Computed values

## Ni₃Au₂CuSn₂ [Pm, no. 6], +2.4% uniaxial strain along [100], other dimensions held
optPBE-vdW results
average DOS within approximately ±0.2 eV of the Fermi level: 0.573 states/eV per atom

## Hf₂Zr₂CN₃ [P3m1, no. 156], at 3 GPa
LDA results
average DOS within approximately ±0.2 eV of the Fermi level: 0.260 states/eV per atom

## KCaTa₂O₆ [Cmmm, no. 65]
PBEsol results
average DOS within approximately ±0.2 eV of the Fermi level: 0.169 states/eV per atom

## Hg2Zn2S3Te [P4mm]
HSE06 results
average DOS within approximately ±0.2 eV of the Fermi level: 0.114 states/eV per atom